Calculations on the band of the O-H stretch of hydrogen-bonded OH bonded to Si (the higher in wavenumber of 2 such; one mode per cell) at the reacting site after the step O-H* + HfCl4 → O-HfCl3* + HCl on α-quartz SiO₂(101̄0), vicinal silanol density 7.6 nm⁻² (1.3 nm² cell) with r2SCAN+rVV10 (remark: such values missed their lab check in r2SCAN+rVV10; the product may have lower forms; rough for a hydrogen-bonded group) yield an anharmonic vibrational frequency in the Morse approximation of 3322 cm^-1. With r2SCAN+rVV10, we obtain for the band of the N-H stretch of hydrogen-bonded NH2 bonded to Si (the lower in wavenumber of 2 such; one mode per cell) at the reacting site before the step N-H* + N-Hf(NH2)3* → (N)2Hf(NH2)2* + NH3 (earlier: HfCl4 binds at N-H and loses Cl as HCl, then NH3 replaces the grafted group's Cl with NH2, releasing HCl (three times)) on β-Si₃N₄(0001) with surface densities of 6.0 nm⁻² for NH₂ and 6.0 nm⁻² for NH (1.5 nm² cell) (remark: such values missed their lab check in r2SCAN+rVV10; rough for a hydrogen-bonded group) an anharmonic vibrational frequency in the Morse approximation of 3013 cm^-1.